First-principles data

crystal; case; method; remark; result
amorphous InGaZnO4 of low density (5.53 g/cm³); "Ga atom (bonded to 4 O; 2.84 Å from the defect) at interstitial H (charge +1; as a hydroxyl; nearest metals Ga at 2.4 Å, Ga at 2.5 Å, In at 2.7 Å, Ga at 2.8 Å and In at 3.5 Å)"; DFT-r2SCAN; "such values missed their lab check; a learned potential made the glass"; "quadrupole coupling C_Q of ⁷¹Ga -18.0 MHz; field-gradient asymmetry η 0.60"
amorphous In-Ga-Zn-O (In:Ga:Zn = 1:3:6); Ga atom (bonded to 4 O at 1.81 to 1.91 Å), non-defective cell, melt-quench realization 1; r²SCAN with semicore states; "such values missed their lab check; a learned potential made the glass"; quadrupole coupling C_Q of ⁷¹Ga -17.0 MHz